Ti<sub>5</sub>AuZn<sub>6</sub> (space group Immm, no. 71) | r2SCAN meta-GGA | Ti 3d projected DOS at the Fermi level (states/eV per Ti atom) 0.69 | Au 5d projected DOS at the Fermi level (states/eV per Au atom) 0.097 | Zn 3d projected DOS at the Fermi level (states/eV per Zn atom) 0.010
Pd4PtSn10 (space group R-3m) | r2SCAN meta-GGA | Pd 4d projected DOS at the Fermi level (states/eV per Pd atom) 0.19 | Pt 5d projected DOS at the Fermi level (states/eV per Pt atom) 0.19 | Sn 5s projected DOS at the Fermi level (states/eV per Sn atom) 0.098 | Sn 5p projected DOS at the Fermi level (states/eV per Sn atom) 0.26